When Zn2Li2PAs (R3m, No. 160) is calculated with PET-OMat-S (machine-learned potential), the B0 is 59 GPa.